DFT results

r2SCAN gives Sb₆O₁₃ (#8) a mass per unit volume of 5.56 g cm⁻³, a signed distance to the hull of all other phases (positive above) of 31 meV per atom and a cohesive energy of the solid of 4.18 eV atom⁻¹.
r2SCAN+U gives FeO (#40) a mass per unit volume of 5.91 g cm⁻³ and a signed distance to the hull of all other phases (positive above) of 167 meV per atom. In the lab, FeO (wüstite, NaCl type, Fm-3m) shows a density of 5.7 g/cm³ (iron-deficient Fe1-xO).
r2SCAN+rVV10 gives LiVCl₂F₄ (#139) an enthalpy of formation of -2.51 eV atom⁻¹.
r2SCAN+U predicts that LiFeO2 (Pmc21) has a net magnetization of 0.00 μB per atom.